Relaxed structures from a DFT study of the reaction N-H* + SiH3(NsBu2) → N-SiH3* + HNsBu2 (first ligand exchange; NsBu2 = di-sec-butylamido) on β-Si3N4(0001) with 6.0 NH2 and 6.0 NH per nm²

They can include metastable forms, forms that only their symmetry keeps from distorting, and reference structures, such as a clean host or a free molecule. Many lattices were held, and may come from another functional. Learned potentials proposed many of the starting structures, and made any amorphous part.

A slab (8 C, 66 H, 70 N and 46 Si atoms), relaxed in r2SCAN+rVV10 with the first 60 atoms held:
190
Lattice="13.1581 0 0 -6.5791 11.3953 0 0 0 27.5" pbc="T T F"
H 10.907 0.976 6
H 6.859 1.361 6
H 1.971 1.461 6
H 4.328 4.775 6
H 0.28 5.159 6
H 8.55 5.26 6
H -2.251 8.573 6
H 6.859 8.958 6
H 1.971 9.058 6
H 4.546 1.866 6.36
H -0.657 2.727 6.36
H 9.268 3.005 6.359
H -2.033 5.664 6.36
H 5.922 6.525 6.36
H 2.69 6.803 6.359
H 4.546 9.463 6.36
H -0.657 10.323 6.36
H -3.89 10.602 6.359
N 8.772 0 7.197
Si 10.487 0.212 7.197
Si 7.731 1.378 7.197
Si 1.52 2.207 7.197
N -0.203 2.392 7.197
N 4.609 2.426 7.197
N 8.752 2.779 7.197
N 2.193 3.798 7.197
Si 3.908 4.011 7.197
Si 1.152 5.177 7.197
Si 8.099 6.006 7.197
N -1.97 6.225 7.197
N 6.376 6.19 7.197
N 2.173 6.577 7.197
N -4.386 7.597 7.197
Si -2.672 7.809 7.197
Si 7.731 8.975 7.197
Si 1.52 9.804 7.197
N -0.203 9.989 7.197
N 4.609 10.023 7.197
N -4.406 10.375 7.197
N 4.386 0 8.649
N 10.985 1.02 8.649
N 1.97 1.372 8.649
N 6.782 1.406 8.649
Si 5.059 1.591 8.649
Si -1.152 2.42 8.649
Si 9.251 3.586 8.649
N -2.193 3.798 8.649
N 4.406 4.818 8.649
N 0.203 5.205 8.649
N 8.549 5.171 8.649
Si -1.52 5.39 8.649
Si 5.427 6.218 8.649
Si 2.672 7.384 8.649
N 4.386 7.597 8.649
N -2.173 8.617 8.649
N 1.97 8.969 8.649
N 6.782 9.003 8.649
Si 5.059 9.188 8.649
Si -1.152 10.017 8.649
Si -3.908 11.183 8.649
N 8.772 -0.001 10.133
Si 10.494 0.2 10.102
Si 7.739 1.39 10.101
Si 1.506 2.207 10.102
N -0.219 2.391 10.094
N 4.617 2.413 10.094
N 8.76 2.792 10.093
N 2.193 3.798 10.134
Si 3.914 3.999 10.102
Si 1.159 5.189 10.102
Si 8.085 6.007 10.102
N -1.962 6.212 10.095
N 6.36 6.19 10.095
N 2.182 6.589 10.092
N -4.386 7.598 10.134
Si -2.664 7.798 10.103
Si 7.737 8.988 10.103
Si 1.505 9.804 10.101
N -0.22 9.989 10.094
N 4.618 10.01 10.095
N -4.399 10.389 10.094
N 4.384 0.002 11.644
N 10.991 1.002 11.556
N 1.949 1.374 11.556
N 6.795 1.423 11.553
Si 5.075 1.588 11.554
Si -1.163 2.408 11.556
Si 9.248 3.602 11.554
N -2.192 3.798 11.645
N 4.414 4.799 11.557
N 0.216 5.219 11.556
N 8.531 5.174 11.556
Si -1.504 5.385 11.556
Si 5.417 6.207 11.556
Si 2.669 7.399 11.552
N 4.387 7.598 11.646
N -2.166 8.599 11.557
N 1.948 8.97 11.554
N 6.795 9.019 11.558
Si 5.075 9.186 11.559
Si -1.165 10.008 11.555
Si -3.912 11.198 11.555
N -0.157 2.425 12.938
N 4.562 2.45 12.938
N 8.76 2.724 12.935
N -2.018 6.247 12.938
N 6.421 6.222 12.939
N 2.192 6.506 12.928
N -0.161 10.031 12.936
N 4.558 10.048 12.942
N -4.398 10.318 12.937
Si 10.474 0.228 13.019
Si 7.726 1.367 13.014
Si 1.537 2.206 13.019
Si 3.899 4.022 13.019
Si 1.148 5.156 13.016
Si 8.116 6.006 13.019
Si -2.68 7.821 13.019
Si 7.726 8.959 13.019
Si 1.533 9.808 13.016
N 8.77 0.001 13.184
N 2.194 3.794 13.185
N -4.384 7.595 13.183
H 4.143 1.815 13.62
H 9.521 2.667 13.614
H -0.495 3.105 13.619
H -2.44 5.614 13.62
H 2.962 6.441 13.597
H 6.084 6.904 13.62
H 4.128 9.417 13.621
H -3.639 10.272 13.618
H -0.496 10.718 13.613
N 10.914 1.144 14.42
N 6.725 1.31 14.42
N 2.098 1.366 14.421
N 4.335 4.927 14.425
N 0.149 5.102 14.427
N 8.674 5.17 14.425
H 1.835 7.95 14.399
N -2.229 8.719 14.427
N 2.081 8.933 14.391
N 6.725 8.894 14.427
H 1.786 0.411 14.543
H 11.899 1.348 14.532
H 6.062 2.064 14.545
H 8.374 4.21 14.538
H -0.523 5.848 14.547
H -1.244 8.92 14.539
H 6.052 9.64 14.547
H 5.312 5.148 14.565
H 10.523 0.774 15.278
H 7.239 1.123 15.271
H 2.026 1.892 15.282
H 3.89 4.626 15.282
H 0.65 4.913 15.287
H 8.575 5.692 15.286
H -2.638 8.374 15.287
H 7.229 8.71 15.285
H 1.917 9.344 15.302
H 4.432 10.175 16.283
H -0.09 10.178 16.413
H 0.727 7.557 16.518
H 4.113 7.753 16.481
H 2.175 11.129 16.508
H 6.474 0.381 17.146
Si 3.962 9.068 17.151
H 9.135 1.981 17.267
C 0.238 10.749 17.284
C 1.755 10.715 17.443
H -0.573 5.706 17.498
N 2.304 9.352 17.535
C 0.488 7.598 17.587
H -0.414 8.211 17.681
H 1.101 5.567 18.047
H 7.581 2.012 18.108
C 0.202 6.191 18.098
C 8.634 1.737 18.211
H -0.268 10.359 18.17
C 1.672 8.268 18.309
H 2.446 7.482 18.359
H 4.846 9.037 18.358
C 8.812 0.264 18.56
H 9.876 0.063 18.741
H 9.061 2.38 18.985
H -0.141 6.19 19.136
H 8.291 0.03 19.495
C 1.356 8.633 19.759
H 0.543 9.359 19.827
H 2.235 9.056 20.25
H 1.052 7.744 20.318

A slab (8 C, 66 H, 70 N and 46 Si atoms), relaxed in r2SCAN+rVV10 with the first 60 atoms held:
190
Lattice="13.1581 0 0 -6.5791 11.3953 0 0 0 27.5" pbc="T T F"
H 10.907 0.976 6
H 6.859 1.361 6
H 1.971 1.461 6
H 4.328 4.775 6
H 0.28 5.159 6
H 8.55 5.26 6
H -2.251 8.573 6
H 6.859 8.958 6
H 1.971 9.058 6
H 4.546 1.866 6.36
H -0.657 2.727 6.36
H 9.268 3.005 6.359
H -2.033 5.664 6.36
H 5.922 6.525 6.36
H 2.69 6.803 6.359
H 4.546 9.463 6.36
H -0.657 10.323 6.36
H -3.89 10.602 6.359
N 8.772 0 7.197
Si 10.487 0.212 7.197
Si 7.731 1.378 7.197
Si 1.52 2.207 7.197
N -0.203 2.392 7.197
N 4.609 2.426 7.197
N 8.752 2.779 7.197
N 2.193 3.798 7.197
Si 3.908 4.011 7.197
Si 1.152 5.177 7.197
Si 8.099 6.006 7.197
N -1.97 6.225 7.197
N 6.376 6.19 7.197
N 2.173 6.577 7.197
N -4.386 7.597 7.197
Si -2.672 7.809 7.197
Si 7.731 8.975 7.197
Si 1.52 9.804 7.197
N -0.203 9.989 7.197
N 4.609 10.023 7.197
N -4.406 10.375 7.197
N 4.386 0 8.649
N 10.985 1.02 8.649
N 1.97 1.372 8.649
N 6.782 1.406 8.649
Si 5.059 1.591 8.649
Si -1.152 2.42 8.649
Si 9.251 3.586 8.649
N -2.193 3.798 8.649
N 4.406 4.818 8.649
N 0.203 5.205 8.649
N 8.549 5.171 8.649
Si -1.52 5.39 8.649
Si 5.427 6.218 8.649
Si 2.672 7.384 8.649
N 4.386 7.597 8.649
N -2.173 8.617 8.649
N 1.97 8.969 8.649
N 6.782 9.003 8.649
Si 5.059 9.188 8.649
Si -1.152 10.017 8.649
Si -3.908 11.183 8.649
Si 10.492 0.2 10.103
Si 7.739 1.389 10.101
Si 1.505 2.207 10.102
N -0.219 2.391 10.093
N 4.615 2.412 10.091
N 8.76 2.791 10.093
N 2.192 3.799 10.135
Si 3.914 3.998 10.101
Si 1.159 5.191 10.101
Si 8.084 6.006 10.102
N -1.962 6.212 10.094
N 6.36 6.19 10.095
N 2.18 6.592 10.094
N -4.385 7.596 10.134
Si -2.664 7.798 10.1
Si 7.737 8.986 10.102
Si 1.505 9.801 10.11
N -0.219 9.99 10.094
N 4.617 10.01 10.093
N -4.4 10.387 10.093
N 2.193 11.394 10.136
Si 5.073 1.583 11.549
N 10.991 1.002 11.557
N 1.947 1.372 11.555
N 6.794 1.423 11.554
Si -1.163 2.407 11.554
Si 9.25 3.6 11.553
N -2.191 3.798 11.642
N 4.415 4.794 11.556
N 0.214 5.22 11.556
N 8.529 5.171 11.556
Si -1.505 5.384 11.554
Si 5.413 6.204 11.556
Si 2.666 7.405 11.555
N 4.385 7.597 11.644
N -2.163 8.599 11.556
N 1.939 8.973 11.571
N 6.794 9.016 11.555
Si 5.074 9.183 11.553
Si -1.16 10.009 11.556
Si -3.914 11.196 11.554
N -2.196 11.394 11.642
N -0.157 2.428 12.934
N 4.543 2.439 12.927
N 8.773 2.718 12.934
N -2.028 6.244 12.937
N 6.417 6.219 12.938
N 2.199 6.491 12.922
N -0.16 10.048 12.941
N 4.558 10.049 12.931
N -4.405 10.317 12.935
Si 10.479 0.229 13.025
Si 7.729 1.366 13.013
Si 1.534 2.202 13.018
Si 3.897 4.017 13.017
Si 1.149 5.148 13.012
Si 8.11 6.004 13.016
Si -2.692 7.818 13.007
Si 7.718 8.96 13.021
Si 1.539 9.807 13.061
N 8.775 0.003 13.202
N 2.193 3.788 13.187
N 8.766 7.594 13.182
H 4.11 1.805 13.601
H 9.538 2.656 13.609
H -0.494 3.108 13.617
H -2.472 5.609 13.605
H 2.963 6.434 13.6
H 6.08 6.904 13.616
H 4.177 9.413 13.629
H -3.652 10.276 13.622
H -0.494 10.749 13.605
H 1.718 7.911 14.177
N 10.936 1.135 14.426
N 2.092 1.364 14.425
N 6.703 1.361 14.408
H 6.005 2.097 14.408
N 4.347 4.909 14.417
N 0.142 5.105 14.418
N 8.676 5.168 14.422
N -2.229 8.726 14.407
N 1.957 8.876 14.428
N 6.717 8.887 14.425
H -1.247 8.978 14.444
H 11.923 1.352 14.501
H 8.382 4.206 14.53
H -0.561 5.828 14.496
H 1.767 0.415 14.556
H 5.316 5.155 14.558
H 6.042 9.624 14.578
H 10.605 0.692 15.276
H 7.232 1.384 15.271
H 2.021 1.901 15.279
H 3.877 4.676 15.279
H 0.635 4.958 15.289
H 8.566 5.688 15.283
H -2.566 8.349 15.283
H 7.196 8.641 15.281
H 3.296 7.423 15.82
H 3.677 10.008 15.774
H 0.382 8.709 15.966
Si 2.783 8.821 16.035
H 0.813 10.838 15.985
H -1.54 10.259 16.382
H -0.864 7.106 16.521
H 8.784 1.324 16.699
N 0.888 8.986 16.808
C 0.55 10.442 16.975
H 5.459 0.384 17.15
C -0.936 10.702 17.178
H 7.279 1.785 17.517
H 3.147 8.795 17.538
C 8.22 1.238 17.634
C -0.78 7.315 17.596
H 1.349 7.177 17.68
H -1.576 8.03 17.837
C 0.588 7.953 17.853
C 1.418 11.172 18.008
H -1.921 5.532 18.054
H -1.284 10.328 18.145
H 2.386 10.67 18.089
H -0.174 5.314 18.172
H 8.798 1.75 18.407
C -0.992 6.017 18.363
H 0.947 11.12 18.995
C 0.764 8.428 19.284
H -1.047 6.181 19.441
H 1.748 8.872 19.429
H -0.005 9.146 19.576
H 0.687 7.567 19.951

A slab (8 C, 66 H, 70 N and 46 Si atoms), relaxed in r2SCAN+rVV10 with the first 60 atoms held:
190
Lattice="13.1581 0 0 -6.5791 11.3953 0 0 0 27.5" pbc="T T F"
H 10.907 0.976 6
H 6.859 1.361 6
H 1.971 1.461 6
H 4.328 4.775 6
H 0.28 5.159 6
H 8.55 5.26 6
H -2.251 8.573 6
H 6.859 8.958 6
H 1.971 9.058 6
H 4.546 1.866 6.36
H -0.657 2.727 6.36
H 9.268 3.005 6.359
H -2.033 5.664 6.36
H 5.922 6.525 6.36
H 2.69 6.803 6.359
H 4.546 9.463 6.36
H -0.657 10.323 6.36
H -3.89 10.602 6.359
N 8.772 0 7.197
Si 10.487 0.212 7.197
Si 7.731 1.378 7.197
Si 1.52 2.207 7.197
N -0.203 2.392 7.197
N 4.609 2.426 7.197
N 8.752 2.779 7.197
N 2.193 3.798 7.197
Si 3.908 4.011 7.197
Si 1.152 5.177 7.197
Si 8.099 6.006 7.197
N -1.97 6.225 7.197
N 6.376 6.19 7.197
N 2.173 6.577 7.197
N -4.386 7.597 7.197
Si -2.672 7.809 7.197
Si 7.731 8.975 7.197
Si 1.52 9.804 7.197
N -0.203 9.989 7.197
N 4.609 10.023 7.197
N -4.406 10.375 7.197
N 4.386 0 8.649
N 10.985 1.02 8.649
N 1.97 1.372 8.649
N 6.782 1.406 8.649
Si 5.059 1.591 8.649
Si -1.152 2.42 8.649
Si 9.251 3.586 8.649
N -2.193 3.798 8.649
N 4.406 4.818 8.649
N 0.203 5.205 8.649
N 8.549 5.171 8.649
Si -1.52 5.39 8.649
Si 5.427 6.218 8.649
Si 2.672 7.384 8.649
N 4.386 7.597 8.649
N -2.173 8.617 8.649
N 1.97 8.969 8.649
N 6.782 9.003 8.649
Si 5.059 9.188 8.649
Si -1.152 10.017 8.649
Si -3.908 11.183 8.649
Si 10.493 0.201 10.103
Si 7.738 1.39 10.104
Si 1.505 2.208 10.101
N -0.22 2.393 10.094
N 4.619 2.414 10.095
N 8.76 2.792 10.095
N 2.193 3.799 10.132
Si 3.915 3.998 10.102
Si 1.159 5.19 10.1
Si 8.085 6.006 10.102
N -1.963 6.211 10.094
N 6.36 6.19 10.094
N 2.182 6.591 10.095
N -4.386 7.597 10.132
Si -2.665 7.797 10.099
Si 7.738 8.987 10.102
Si 1.505 9.803 10.103
N -0.218 9.99 10.092
N 4.617 10.01 10.095
N -4.401 10.389 10.093
N 2.193 11.394 10.136
N -2.165 8.6 11.549
N 4.383 0.001 11.644
N 10.99 1.003 11.556
N 1.951 1.377 11.554
N 6.797 1.417 11.559
Si 5.078 1.586 11.557
Si -1.163 2.41 11.556
Si 9.244 3.6 11.558
N -2.195 3.8 11.649
N 4.413 4.801 11.556
N 0.215 5.223 11.554
N 8.53 5.174 11.557
Si -1.506 5.387 11.557
Si 5.418 6.206 11.556
Si 2.67 7.4 11.555
N 4.388 7.598 11.65
N 1.948 8.969 11.56
N 6.794 9.014 11.556
Si 5.076 9.186 11.555
Si -1.165 10.01 11.551
Si -3.915 11.199 11.554
N -0.153 2.429 12.932
N 4.568 2.45 12.939
N 8.753 2.722 12.939
N 6.421 6.218 12.939
N -2.02 6.254 12.94
N 2.191 6.511 12.938
N -0.157 10.038 12.929
N 4.567 10.056 12.937
N -4.411 10.324 12.935
Si 10.481 0.236 13.025
Si 7.723 1.362 13.028
Si 1.539 2.208 13.017
Si 3.903 4.02 13.018
Si 1.149 5.154 13.011
Si 8.115 6.006 13.02
Si -2.686 7.829 13.01
Si 7.721 8.961 13.02
Si 1.533 9.809 13.023
N 2.199 3.796 13.177
N 8.77 7.596 13.182
N 2.198 11.392 13.201
H 4.148 1.817 13.622
H 9.514 2.673 13.62
H -0.49 3.11 13.615
H -2.459 5.62 13.611
H 2.974 6.416 13.59
H 6.083 6.899 13.621
H 4.206 9.417 13.642
H -3.649 10.272 13.613
H -0.483 10.742 13.595
H 1.804 7.93 14.338
N 10.923 1.164 14.411
N 6.722 1.281 14.431
N 2.101 1.375 14.421
N 4.338 4.928 14.422
N 0.145 5.09 14.413
N 8.68 5.172 14.423
N -2.243 8.766 14.385
N 1.984 8.928 14.435
N 6.726 8.888 14.432
H 1.792 0.421 14.55
H 11.904 1.382 14.523
H -0.544 5.824 14.518
H -1.278 9.056 14.473
H 6.057 2.024 14.59
H 8.375 4.217 14.556
H 5.318 5.139 14.557
H 6.088 9.654 14.601
H 10.521 0.827 15.276
H 7.191 0.997 15.281
H 2.044 1.905 15.28
H 3.904 4.615 15.281
H 0.647 4.927 15.276
H 8.636 5.702 15.284
H -2.659 8.504 15.266
H 7.224 8.637 15.277
Si 2.361 9.494 16.005
H 3.667 10.219 16.021
H -2.219 6.028 16.127
H -0.726 7.802 16.153
H 1.364 10.46 16.552
H -1.11 3.844 16.732
H 10.293 3.77 16.802
H 2.486 8.344 16.929
H -1.214 9.738 16.92
H -3.349 8.42 17.148
C -2.05 5.747 17.175
H 0.068 5.893 17.194
N -0.591 7.819 17.158
C -1.986 4.227 17.266
H -2.915 6.117 17.738
C -0.764 6.451 17.654
C -1.301 8.981 17.714
C -2.797 8.809 18.01
H 5.983 0.235 18.245
H -1.935 3.88 18.301
H -3.245 9.77 18.279
H -2.964 8.123 18.844
H 0.502 9.432 18.77
C -0.571 9.574 18.93
C -0.869 11.054 19.136
C -0.568 6.347 19.159
H -1.927 11.238 19.34
H -0.518 5.298 19.46
H 0.362 6.833 19.461
H -1.392 6.808 19.709
H -0.833 9.017 19.837
H 6.278 0.062 19.979

A slab (8 C, 66 H, 70 N and 46 Si atoms), relaxed in r2SCAN+rVV10 with the first 60 atoms held:
190
Lattice="13.1581 0 0 -6.5791 11.3953 0 0 0 27.5" pbc="T T F"
H 10.907 0.976 6
H 6.859 1.361 6
H 1.971 1.461 6
H 4.328 4.775 6
H 0.28 5.159 6
H 8.55 5.26 6
H -2.251 8.573 6
H 6.859 8.958 6
H 1.971 9.058 6
H 4.546 1.866 6.36
H -0.657 2.727 6.36
H 9.269 3.005 6.359
H -2.033 5.664 6.36
H 5.922 6.525 6.36
H 2.689 6.803 6.359
H 4.546 9.463 6.36
H -0.657 10.323 6.36
H -3.89 10.602 6.359
N 8.772 0 7.197
Si 10.487 0.212 7.197
Si 7.731 1.379 7.197
Si 1.52 2.207 7.197
N -0.203 2.392 7.197
N 4.609 2.426 7.197
N 8.752 2.779 7.197
N 2.193 3.798 7.197
Si 3.908 4.011 7.197
Si 1.152 5.177 7.197
Si 8.099 6.006 7.197
N -1.97 6.225 7.197
N 6.376 6.191 7.197
N 2.173 6.577 7.197
N -4.386 7.597 7.197
Si -2.672 7.809 7.197
Si 7.731 8.975 7.197
Si 1.52 9.804 7.197
N -0.203 9.989 7.197
N 4.609 10.023 7.197
N -4.406 10.375 7.197
N 4.386 0 8.649
N 10.985 1.02 8.649
N 1.97 1.372 8.649
N 6.783 1.406 8.649
Si 5.059 1.591 8.649
Si -1.152 2.42 8.649
Si 9.251 3.586 8.649
N -2.193 3.799 8.649
N 4.406 4.818 8.649
N 0.203 5.205 8.649
N 8.549 5.171 8.649
Si -1.52 5.389 8.649
Si 5.427 6.218 8.649
Si 2.672 7.384 8.649
N 4.386 7.597 8.649
N -2.173 8.617 8.649
N 1.97 8.969 8.649
N 6.782 9.003 8.649
Si 5.059 9.188 8.649
Si -1.152 10.017 8.649
Si -3.908 11.183 8.649
Si 10.494 0.2 10.103
Si 7.739 1.39 10.102
Si 1.505 2.208 10.101
N -0.22 2.392 10.095
N 4.619 2.414 10.093
N 8.76 2.792 10.095
N 2.193 3.799 10.132
Si 3.915 3.999 10.101
Si 1.159 5.189 10.101
Si 8.085 6.006 10.102
N -1.962 6.211 10.095
N 6.36 6.19 10.096
N 2.181 6.59 10.093
N -4.386 7.597 10.131
Si -2.664 7.797 10.1
Si 7.738 8.987 10.101
Si 1.506 9.804 10.101
N -0.218 9.989 10.092
N 4.618 10.009 10.095
N -4.399 10.389 10.092
N 2.194 11.394 10.133
Si -3.91 11.2 11.55
N 4.386 0.002 11.637
N 10.99 1.001 11.557
N 1.951 1.375 11.553
N 6.797 1.421 11.556
Si 5.078 1.586 11.553
Si -1.164 2.407 11.557
Si 9.245 3.602 11.558
N -2.193 3.799 11.649
N 4.415 4.798 11.557
N 0.215 5.218 11.556
N 8.529 5.175 11.557
Si -1.505 5.386 11.557
Si 5.416 6.206 11.558
Si 2.668 7.399 11.554
N 4.386 7.596 11.649
N -2.164 8.6 11.552
N 1.948 8.97 11.555
N 6.795 9.018 11.556
Si 5.075 9.184 11.558
Si -1.164 10.009 11.551
N -0.157 2.418 12.937
N 4.566 2.445 12.937
N 8.754 2.726 12.94
N 6.42 6.224 12.942
N -2.016 6.253 12.941
N 2.187 6.507 12.933
N -0.162 10.035 12.932
N 4.56 10.048 12.939
N -4.395 10.323 12.93
Si 10.476 0.227 13.022
Si 7.724 1.364 13.021
Si 1.537 2.203 13.018
Si 3.901 4.015 13.017
Si 1.148 5.151 13.014
Si 8.115 6.01 13.019
Si -2.682 7.827 13.014
Si 7.732 8.965 13.013
Si 1.531 9.811 13.013
N 8.771 0 13.183
N 2.196 3.791 13.181
N -4.385 7.597 13.176
H 4.146 1.81 13.618
H 9.513 2.675 13.621
H -0.494 3.097 13.621
H -2.453 5.62 13.614
H 2.957 6.443 13.602
H 6.08 6.9 13.627
H 4.153 9.418 13.631
H -3.634 10.27 13.61
H -0.493 10.729 13.604
N 10.913 1.135 14.426
N 6.728 1.289 14.431
N 2.101 1.37 14.423
N 4.34 4.911 14.425
N 0.145 5.082 14.42
N 8.683 5.179 14.424
H 1.773 7.959 14.399
N -2.25 8.747 14.411
N 2.057 8.932 14.399
N 6.746 8.93 14.433
H -0.547 5.81 14.538
H -1.274 8.987 14.521
H 6.107 9.709 14.542
H 1.795 0.415 14.553
H 11.897 1.338 14.552
H 6.061 2.035 14.577
H 8.376 4.225 14.556
H 5.317 5.133 14.559
H 10.498 0.788 15.282
H 7.229 1.063 15.282
H 2.034 1.903 15.281
H 3.906 4.597 15.283
H 0.637 4.887 15.283
H 8.618 5.714 15.281
H -2.645 8.406 15.278
H 7.274 8.774 15.284
H 1.855 9.356 15.296
H 4.388 7.441 15.545
H -0.122 7.618 15.979
H 4.455 9.833 16.082
H 2.225 6.75 16.196
Si 4.369 8.453 16.615
H 2.426 10.809 16.551
C -0.118 7.812 17.056
H 0.202 8.848 17.195
C 2.252 6.885 17.288
H -1.146 7.724 17.416
H 2.622 4.754 17.472
H 4.092 5.74 17.532
N 2.897 8.2 17.502
H 5.594 8.275 17.459
H 9.06 0.846 17.58
H 0.444 5.811 17.593
C 2.223 11.178 17.56
H 1.146 11.094 17.738
C 3.045 5.695 17.845
C 0.803 6.833 17.767
H 4.089 10.493 18.414
C 3.011 10.408 18.611
C 2.627 8.931 18.747
H 3.021 5.655 18.936
H 0.761 6.972 18.855
H 1.542 8.913 18.92
H 2.856 10.875 19.59
H 4.389 8.275 19.838
C 3.305 8.327 19.981
H 2.943 7.318 20.182
H 3.104 8.935 20.868

A slab (8 C, 66 H, 70 N and 46 Si atoms), relaxed in r2SCAN+rVV10 with the first 60 atoms held:
190
Lattice="13.1581 0 0 -6.5791 11.3953 0 0 0 27.5" pbc="T T F"
H 10.907 0.976 6
H 6.859 1.361 6
H 1.971 1.461 6
H 4.328 4.775 6
H 0.28 5.159 6
H 8.55 5.26 6
H -2.251 8.573 6
H 6.859 8.958 6
H 1.971 9.058 6
H 4.546 1.866 6.36
H -0.657 2.727 6.36
H 9.269 3.005 6.359
H -2.033 5.664 6.36
H 5.922 6.525 6.36
H 2.689 6.803 6.359
H 4.546 9.463 6.36
H -0.657 10.323 6.36
H -3.89 10.602 6.359
N 8.772 0 7.197
Si 10.487 0.212 7.197
Si 7.731 1.379 7.197
Si 1.52 2.207 7.197
N -0.203 2.392 7.197
N 4.609 2.426 7.197
N 8.752 2.779 7.197
N 2.193 3.798 7.197
Si 3.908 4.011 7.197
Si 1.152 5.177 7.197
Si 8.099 6.006 7.197
N -1.97 6.225 7.197
N 6.376 6.191 7.197
N 2.173 6.577 7.197
N -4.386 7.597 7.197
Si -2.672 7.809 7.197
Si 7.731 8.975 7.197
Si 1.52 9.804 7.197
N -0.203 9.989 7.197
N 4.609 10.023 7.197
N -4.406 10.375 7.197
N 4.386 0 8.649
N 10.985 1.02 8.649
N 1.97 1.372 8.649
N 6.783 1.406 8.649
Si 5.059 1.591 8.649
Si -1.152 2.42 8.649
Si 9.251 3.586 8.649
N -2.193 3.799 8.649
N 4.406 4.818 8.649
N 0.203 5.205 8.649
N 8.549 5.171 8.649
Si -1.52 5.389 8.649
Si 5.427 6.218 8.649
Si 2.672 7.384 8.649
N 4.386 7.597 8.649
N -2.173 8.617 8.649
N 1.97 8.969 8.649
N 6.782 9.003 8.649
Si 5.059 9.188 8.649
Si -1.152 10.017 8.649
Si -3.908 11.183 8.649
N 8.772 -0.001 10.131
Si 10.493 0.2 10.101
Si 7.739 1.39 10.101
Si 1.505 2.207 10.101
N -0.219 2.392 10.094
N 4.617 2.412 10.094
N 8.76 2.792 10.095
N 2.193 3.798 10.132
Si 3.914 3.998 10.101
Si 1.159 5.188 10.101
Si 8.085 6.006 10.102
N -1.962 6.212 10.094
N 6.36 6.19 10.094
N 2.181 6.59 10.093
N -4.385 7.597 10.132
Si -2.664 7.797 10.101
Si 7.738 8.987 10.101
Si 1.506 9.804 10.1
N -0.219 9.989 10.093
N 4.618 10.01 10.094
N -4.398 10.389 10.094
N 4.386 -0.001 11.646
N 10.991 1.002 11.555
N 1.951 1.374 11.555
N 6.796 1.421 11.555
Si 5.077 1.586 11.555
Si -1.163 2.408 11.556
Si 9.245 3.602 11.557
N -2.193 3.798 11.648
N 4.413 4.799 11.555
N 0.215 5.218 11.555
N 8.531 5.175 11.557
Si -1.505 5.385 11.556
Si 5.416 6.207 11.556
Si 2.668 7.4 11.553
N 4.387 7.597 11.648
N -2.166 8.599 11.555
N 1.951 8.971 11.552
N 6.795 9.018 11.554
Si 5.075 9.185 11.556
Si -1.162 10.006 11.555
Si -3.911 11.198 11.555
N -0.158 2.419 12.937
N 4.563 2.448 12.938
N 8.752 2.728 12.94
N 6.421 6.219 12.939
N -2.018 6.25 12.939
N 2.184 6.512 12.932
N -0.156 10.021 12.937
N 4.562 10.05 12.938
N -4.403 10.322 12.938
Si 10.477 0.228 13.019
Si 7.724 1.365 13.019
Si 1.536 2.205 13.018
Si 3.897 4.019 13.014
Si 1.147 5.155 13.014
Si 8.116 6.008 13.019
Si -2.683 7.824 13.016
Si 7.724 8.961 13.016
Si 1.539 9.811 13.013
N 8.773 0.003 13.177
N 2.194 3.793 13.181
N -4.387 7.598 13.181
H 4.141 1.814 13.618
H 9.514 2.673 13.618
H -0.497 3.098 13.62
H -2.446 5.617 13.617
H 2.95 6.452 13.605
H 6.086 6.908 13.615
H 4.129 9.418 13.614
H -3.642 10.27 13.617
H -0.491 10.708 13.615
N 10.912 1.133 14.425
N 6.724 1.285 14.425
N 2.098 1.373 14.425
N 4.344 4.925 14.419
N 0.143 5.092 14.418
N 8.678 5.179 14.429
N -2.24 8.73 14.42
N 6.719 8.886 14.421
N 2.108 8.954 14.394
H 5.332 5.119 14.526
H -0.531 5.838 14.531
H 1.817 7.986 14.454
H -1.257 8.938 14.539
H 1.791 0.418 14.552
H 11.892 1.338 14.567
H 6.054 2.027 14.574
H 8.38 4.221 14.554
H 6.046 9.629 14.555
H 10.464 0.821 15.277
H 7.213 1.039 15.276
H 2.026 1.906 15.282
H 3.941 4.579 15.281
H 0.636 4.904 15.282
H 8.595 5.711 15.286
H -2.656 8.398 15.28
H 7.215 8.67 15.276
H 2.006 9.413 15.291
H 3.594 7.807 16.082
H 0.601 7.414 16.238
H 5.571 6.47 16.423
H -1.617 6.403 16.498
H -0.496 8.662 16.794
H 2.497 11.322 16.769
C 3.794 7.497 17.113
C -0.005 7.728 17.095
H 5.901 8.001 17.23
H 3.163 6.618 17.304
C 5.262 7.111 17.252
C -1.053 6.665 17.398
H 0.199 10.91 17.397
H 3.966 9.52 17.73
H -0.59 5.743 17.77
N 1.962 9.018 17.848
Si 1.613 10.699 17.792
C 3.377 8.642 18.042
H -1.773 7 18.15
H 5.465 6.579 18.185
C 0.946 8.028 18.257
H 1.483 7.099 18.485
H 8.425 0.052 19.064
H -0.434 9.323 19.33
C 3.713 8.371 19.51
C 0.2 8.45 19.524
H 4.787 8.233 19.649
H 3.214 7.467 19.874
H -0.446 7.65 19.893
H 3.398 9.21 20.136
H 0.904 8.71 20.317
